DFT results

CBrN in #129, under 1 GPa pressure by HSE06+BSE => Eb^exc of the direct-exciton ground state 2.389 eV, EX (lowest bright state) 4.442 eV, index of refraction n at a wavelength of 589 nm accounting for electron-hole attraction 1.820
yttrium scandium oxide YScO4 in #8, +1% biaxial (001) strain at constant perpendicular cell length by HSE06+BSE => Eb^exc of the direct-exciton ground state 1.105 eV, EX (lowest bright state) 4.294 eV, index of refraction n at a wavelength of 589 nm accounting for electron-hole attraction 2.118
lead aluminum zirconium oxide PbAl2ZrO6 in #155 by G0W0+BSE => Eb^exc of the direct-exciton ground state 0.545 eV, EX (lowest bright state) 3.893 eV, index of refraction n at a wavelength of 589 nm accounting for electron-hole attraction 2.311
KBrF6 in R-3m by HSE06+BSE => Eb^exc of the direct-exciton ground state 2.736 eV, EX (lowest bright state) 2.382 eV